First-principles data

r²SCAN0 gives NaCaP (No. 189) (remark: without LO-TO splitting) a maximum zone-center phonon frequency (no LO-TO splitting) of 297 1/cm.